{"compound": "FeNiPt6", "space_group": "#139", "method": "SevenNet-0 (machine-learned potential)", "elastic stiffness coefficient c44 [GPa]": 74.55, "isotropic Poisson ratio (VRH)": 0.331, "vL (polycrystal) [km s⁻¹]": 3.579, "polycrystalline shear wave velocity [km s⁻¹]": 1.801, "Debye temperature from elastic wave velocities [K]": 246.5}
{"compound": "Mg2GeS4", "space_group": "#227", "method": "SevenNet-0 (machine-learned potential)", "remark": "without LO-TO splitting", "highest optical phonon frequency at Γ [1/cm]": 347}